single gas-phase pair of neutral Hg and Tl atoms, lowest potential curve found, separated-atom asymptote set to zero by scalar-relativistic MP2 (remark: not checked against measurements) => interaction energy (0.45 Å apart) 8382.7 eV, interaction energy (0.9 Å apart) 645.7 eV, interaction energy (1 Å apart) 409.5 eV, interaction energy (1.1 Å apart) 264.8 eV
CH3CH2NHCH3 adsorbed on Ru(10-15) by rev-vdW-DF2 (remark: this method missed its lab check on binding energies) => harmonic free energy of adsorption at 10 Pa (200 °C) -0.46 eV, harmonic free energy of adsorption at 10 Pa (300 °C) -0.20 eV, harmonic free energy of adsorption at 10 Pa (400 °C) 0.07 eV
La_Hf at the 180° domain wall on (010) in polar orthorhombic Hf0.5Zr0.5O2 (space group Pca2_1), with the tetragonal pattern reversed and the polar layers in register, which is locally Pbca, cations ordered in planes that alternate along c, at +1% biaxial strain across the polar axis, charge -1, defect at (0, 0, 0) of the non-polar parent's cell, one defect per 53 Å² of wall, wall moving with oxygen crossing the cation plane by HSE06 on r²SCAN+rVV10 geometries (remark: not checked against measurements; uncorrected for its images' field, which can attract the wall) => barrier for the wall to step through the defect (easier direction) 0.927 eV, barrier for the wall to step through the defect (harder direction) 0.981 eV, highest overall climb for the wall to pass the defect (easier direction) 0.992 eV, highest overall climb for the wall to pass the defect (harder direction) 1.060 eV
reactant complex of the gas-phase oxygen transfer WO3 + CO → WO2 + CO2, singlet state by ωB97M-V//ωB97X-D3(BJ) (remark: not checked against measurements) => enthalpy at 298 K relative to the separated reactants -139.6 kJ/mol
Ni(CO)4(a) → Ni(CO)3(a) + CO(a), NiAl(110), Al/Ni termination by harmonic transition-state theory on RPBE//rev-vdW-DF2 => log10 of the backward rate constant in s⁻¹ (300 °C, per site at unit coverages) -2.7, log10 of the reaction probability per collision from the gas (300 °C) -12.8
the reaction Ni(tmeda)* → Ni(CH3N(CH3)CH2CHN(CH3)CH3)* + H* on Si-terminated NiSi2(111), tmeda: tetramethylethylenediamine by r²SCAN+rVV10//rev-vdW-DF2 (remark: this method puts whole depositions too far uphill) => reaction energy (each species adsorbed separately) 0.03 eV
gaseous Ge2⁺, quartet, cation of: digermanium by B2GP-PLYP-D3(BJ)//ωB97X-D3(BJ) (remark: the doublet is spin-contaminated, so the true gap may differ much) => electronic energy of the doublet relative to the quartet 0.32 eV
the gas-phase dissociative ionization e⁻ + Os(OH) → Os + OH⁺ + 2 e⁻ by ωB97M-V//ωB97X-D3(BJ) (remark: not checked against measurements; includes a large, rough spin-orbit shift) => thermochemical threshold energy at 0 K 16.54 eV